Computed values

1. Si(001)-(2×1)-H surface, one Ge atom located just below the surface reaction site, reaction Si2H6(g) + H* → SiH3* + SiH4(g) (exchange with a surface group; the molecule's Si atom gives one of its own H atoms to the leaving group, and takes the surface's) at a surface Si atom, 2.36 nm² cell: HSE06-D3(BJ)//r²SCAN+rVV10 (remark: not checked against measurements) activation energy with respect to the adsorbed reactant 1.87 eV, transition state energy with respect to the isolated reactants 1.34 eV, reverse barrier from the adsorbed products 1.93 eV, overall kinetic barrier for reaction and desorption (largest cumulative climb between any state and a later one) 1.87 eV
2. otherwise hydrogen-terminated Si(001) 2x1 surface, reaction SiHCl3(g) → SiHCl2* + Cl* (dissociative adsorption) at the two atoms of one dimer (bare Si and bare Si), 2.36 nm² cell: rev-vdW-DF2//r²SCAN+rVV10 (remark: r2SCAN+rVV10 missed its lab check on barriers) activation energy with respect to the adsorbed reactant 0.19 eV, transition state energy with respect to the isolated reactants -0.19 eV, reverse activation barrier E_a(rev) 2.09 eV, overall kinetic barrier (largest cumulative energy climb between any state and a later one) 0.19 eV
3. amorphous SiO₂ surface with an OH density of 4.1 nm⁻², reaction O-SiMe(OMe)2* + H2O → O-SiMe(OH)(OMe)* + MeOH (co-reactant's ligand exchange; following O-H* + SiMe(OMe)3 → O-SiMe(OMe)2* + MeOH; the grafted Si is bonded to one O of the surface), 1.45 nm² cell: ωB97M-V//r²SCAN+rVV10 (remark: r2SCAN+rVV10 missed its lab check on barriers; one patch of a glass that a learned potential made) activation energy with respect to the adsorbed reactant 1.18 eV, transition state energy with respect to the isolated reactants 0.71 eV, reverse barrier from the adsorbed products 0.92 eV
4. amorphous HfO₂ surface with an OH density of 6.7 nm⁻², reaction Hf(NO3)4 → Hf(NO3)3* + NO3*, 1.19 nm² cell: r²SCAN+rVV10 (remark: this method missed its lab check on barriers; a higher saddle may lie on the way; a lower, reacted state exists; one patch of a glass that a learned potential made) energy barrier with respect to the adsorbed state 0.25 eV
5. NH₂/NH-terminated amorphous Si₃N₄ (4.3 NH₂/nm², 4.3 NH/nm²), reaction N-H* + MoCl5 → N-MoCl4* + HCl at a full inhibitor layer of 2,2,6,6-tetramethyl-3,5-heptanedione (enol) (bound by Hthd + NH2* → C11H19O2* + NH3; 1.7 per nm²), less one molecule per cell,, 1.16 nm² cell: rev-vdW-DF2//r²SCAN+rVV10 (remark: not checked against measurements; an unconfirmed saddle; its edge-sharing tetrahedra may be unusually reactive; one patch of a glass that a learned potential made; the adsorbed precursor is ionized, so this holds only at about one per cell; the reference layer relaxed to a lower form; the slab has a lower form) energy barrier with respect to the adsorbed state 0.15 eV